First-principles data

According to r2SCAN+rVV10, ZnTiSb2O6 (space group No. 2) has a calculated Eg (direct) of 2.62 eV.